First-principles data

Formula	Symmetry	Functional	Bulk modulus [GPa]
BeCdSe2	Pmn21	PET-OMat-S (machine-learned potential)	54
As2AuBa2Li	P-6m2	DFT (PBEsol)	49